Calculated properties

When MgPd2Au3 (P-1) is calculated with r2SCAN, the mean Bader effective charge Q_B of Mg is 1.63 e, the mean Bader effective charge Q_B of Pd is -0.29 e and the mean Bader effective charge Q_B of Au is -0.35 e.
When P3Rh6SiSr (P-6m2) is calculated with r2SCAN, the E_f is -0.91 eV atom⁻¹.
We ran r2SCAN+rVV10 on C9H12O3S (P21) and found that its elastic modulus c11 is 22.4 GPa, its elastic modulus c12 is 8.9 GPa, its elastic modulus c13 is 12.2 GPa, its elastic modulus c22 is 18.1 GPa, its elastic modulus c23 is 9.8 GPa and its elastic modulus c33 is 17.8 GPa.
When IrLa8Pt2Rh (P2/m) is calculated with r2SCAN, the plasma frequency is 2.53 eV, the v_F,rms is 3.32 ×10⁵ m/s, the ρλ is 27.5 ×10⁻¹⁶ Ω m², the min. plasma freq. is 2.05 eV, the largest principal plasma frequency is 3.12 eV and the resistivity–mean free path product along the best axis is 18.5 ×10⁻¹⁶ Ω m².
When C6H11N9O10 (P21) is calculated with r2SCAN+rVV10, the electron effective mass along b is 8.2 m_0.
When Au4Sb2Sr3 (C2/m) is calculated with r2SCAN+rVV10, the per-atom electron population of the occupied Au(5d) states is 9.8, the occupied Au 5d band centre relative to E_F is -4.36 eV, the per-atom electron population of the occupied Sb(5s) states is 1.8, the occupied Sb 5s band centre relative to E_F is -9.29 eV, the per-atom electron population of the occupied Sb(5p) states is 4.4 and the occupied Sb 5p band centre relative to E_F is -2.41 eV.
We ran r2SCAN on InPtZn (F-43m) and found that its Pt–In nearest-neighbor distance is 2.67 Å and its Pt–Zn nearest-neighbor distance is 2.67 Å.
When Ca3Ge2PdSn3 (P-62m) is calculated with r2SCAN, the per-atom electron population of the occupied Pd(4d) states is 9.4, the occupied Pd 4d band centre relative to E_F is -3.51 eV, the per-atom electron population of the occupied Sn(5s) states is 1.5, the occupied Sn 5s band centre relative to E_F is -7.46 eV, the per-atom electron population of the occupied Sn(5p) states is 2.9 and the occupied Sn 5p band centre relative to E_F is -3.26 eV.